Simulation summary

| formula | space group | case | theory | electron affinity [eV] |
|---|---|---|---|---|
| SrB₄O₇ | No. 31 | (100) slab, top layer SrO, then B, from the bulk band edges | HSE06 | -3.39 |
| La3BO3N2 | Pnma | (001) surface, ending in La over O, from the bulk band edges | r2SCAN | 1.41 |